Formula & Space group & System & Method & Remark & Result \\
\hline
In$_{4}$Te$_{3}$ & Pnnm, #58 & biaxial ε$_{∥}$ = -4.5%, (100) plane & PET-OMat-S+D3(BJ) (machine-learned potential) & - & elastic strain energy 26.57 meV atom⁻¹; direction-averaged in-plane stress σ$_{ip}$ (positive for tension) -2.951 GPa \\
W$_{5}$AlTa$_{4}$ & P4/mmm, #123 & - & DFT-LDA & - & electronic density of states near the Fermi level (within about 0.2 eV) 0.709 states/eV per atom \\
Al$_{2}$Cr$_{3}$NbC$_{2}$ & P3m1, #156 & biaxial ε$_{∥}$ = -1%, (0001) plane & DFT (PBEsol) & doubtful: the average over energy may be far from the value at the Fermi level itself, and can even change the other way & electronic density of states near the Fermi level (within about 0.2 eV) 0.699 states/eV per atom \\
Ga$_{2}$Cu$_{3}$Au$_{3}$ & Pmmm, #47 & - & BEEF-vdW & - & volume 15.7 Å³/atom \\
MnAg$_{2}$MgO$_{4}$ & P2/m, #10 & biaxial ε$_{∥}$ = -2.25%, (001) plane & PBEsol+DMFT & - & largest local d moment surviving at long times in the paramagnet 2.965 μB; largest instantaneous d-shell magnetic moment 3.159 μB \\
NiCoAs & P4/nmm, #129 & - & r2SCAN meta-GGA & - & length of lattice vector a 3.571 Å; cell parameter along the c axis 5.727 Å; D$_{calc}$ 8.757 g/cm3; average nearest-neighbor distance 2.284 Å \\
TaW2B4 & Immm & - & PET-MAD-S 1.6 (machine-learned potential) & - & compression modulus 277 GPa \\
NiPt$_{2}$Ti$_{3}$Si$_{3}$ & Cc, #9 & - & DFT (PBEsol) & - & volume 15.8 Å³/atom \\
AlGa3N4 & Pmm2 & - & RPA@r2SCAN & - & E$_{f}$ -0.87 eV per atom \\
Pt$_{3}$Fe$_{8}$Mn & P2/m, #10 & - & OFR2 & not the ground state; doubtful: it includes the strain energy of another functional's geometry & E$_{f}$ -0.05 eV per atom \\
LaCO & C2/m, #12 & - & M11 & - & computed lowest direct bandgap 9.451 eV \\
Fr9Bi2Sb & Immm & -2.25% biaxial strain in the (010) plane & r2SCAN meta-GGA & - & elastic strain energy 1.014 meV atom⁻¹; direction-averaged in-plane stress σ$_{ip}$ (positive for tension) -0.131 GPa \\
Tl$_{2}$Se & P$\bar{3}$m1, #164 & - & optPBE-vdW & - & C$_{44}$ 12.51 GPa; Poisson's ratio (Hill) 0.289; longitudinal wave speed c$_{L}$ in a polycrystal 1.841 km s⁻¹; isotropic aggregate V$_{S}$ 1.002 km s⁻¹; Θ$_{D}$ (elastic) 101.8 K \\
fergusonite NbLuO$_{4}$ & C2/c, #15 & biaxial ε$_{∥}$ = +4.5%, (001) plane & DFT (PBEsol) & doubtful & direction-averaged in-plane stress σ$_{ip}$ (positive for tension) 2.147 GPa \\
AgCu3Ga3 & I4mm & on the lattice of AgCu3Al3 & DFT (PBEsol) & doubtful & electronic density of states near the Fermi level (within about 0.2 eV) 0.280 states/eV per atom \\
In$_{3}$AgNiRh & Amm2, #38 & biaxial ε$_{∥}$ = -1%, (001) plane & r2SCAN meta-GGA & - & volume 16.9 Å³/atom \\
Al$_{2}$Ga$_{2}$AgCu$_{3}$Te$_{8}$ & C2, #5 & biaxial ε$_{∥}$ = -0.8%, (001) plane & DFT (PBEsol) & - & computed lowest direct bandgap 0.180 eV \\
LiCsO$_{8}$BrCl & R3m, #160 & - & GW (G0W0 from PBEsol) & - & computed band gap 6.59 eV \\
pyrite PdSe$_{2}$ & - & uniaxial strain ε = -1% along [010] & MACE-MPA-0 (machine-learned potential) & - & elastic strain energy 0.483 meV atom⁻¹; uniaxial stress (tension positive) -0.761 GPa \\
ZnLaGe & P6$_{3}$/mmc, #194 & at the lattice parameters of CaZnGe & DFT (PBEsol) & - & electronic density of states near the Fermi level (within about 0.2 eV) 0.859 states/eV per atom; polycrystalline shear modulus in the Voigt-Reuss-Hill approximation 54.45 GPa; Hill-averaged Young's modulus 137.8 GPa; C$_{11}$ 199.4 GPa; C$_{12}$ 46.93 GPa; C$_{13}$ 81.01 GPa \\
PbBeNa$_{2}$P$_{2}$ & P3m1, #156 & - & DFT (PBEsol) & - & compression modulus 38 GPa \\
Na$_{2}$BrI & Imma, #74 & - & HSE06 hybrid DFT & - & E$_{f}$ -1.59 eV per atom \\
Ni$_{3}$CuAg$_{6}$Ru$_{6}$ & Fmm2, #42 & under +2.25% shear between [001] and [100] & HSEsol & - & computed band gap 0.00 eV \\
YPd5Al4 & P4/mmm & +0.75% uniaxial strain along [100] & r2SCAN+SOC & doubtful & electronic density of states near the Fermi level (within about 0.2 eV) 0.368 states/eV per atom \\